crystal, method, remark, result
breakdown of Al(CH2CHCH2)(C2H5)2 already adsorbed on Al/Co-terminated CoAl(110) into Al(CH2CHCH2)(C2H5)* and C2H5*, RPBE//rev-vdW-DF2, "close to its periodic image, so may depend on the cell's size; the barrier may be far too high, as the path may not begin at the reactant's lowest pose; the path may not begin at the reactant's pose", energy of the transition state relative to the gas-phase reactant -0.49 eV
gaseous SiF3CH3, PBE0-D3(BJ), -, C-H distance 1.09 Å; Si-C distance 1.83 Å; Si-F distance 1.58 Å